| Crystal | Space group | System | Method | E_f [eV per atom] |
|---|---|---|---|---|
| Li2Ag2Zn | R-3m, #166 | - | r2SCAN+rVV10 | -0.15 |
| ordered Mg0.5Zn4.5Cu | I41/amd, #141 | - | r²SCAN | -0.05 |
| U3Fe2Si7 | Cmmm, #65 | - | r²SCAN | -0.43 |
| Ta2NbC3 | P-3m1, #164 | - | r²SCAN | -0.68 |
| V2B | I4/m, #87 | spin-restricted | r²SCAN | -0.61 |
| SrPdSi | P213, #198 | - | r²SCAN | -0.81 |
| Er4CuS3 | Pm-3m, #221 | - | r²SCAN | -1.71 |
| Ti7SnV16O32 | I-42m, #121 | - | r2SCAN+U | -2.60 |